Calculations on Ba2SrSTeSe [Pm] with HSE (remark: doubtful: it includes the strain energy of another functional's geometry) yield an enthalpy of mixing ΔH_mix from the P2/m end members Ba3STeSe and Sr3STeSe of 6.537 meV atom⁻¹.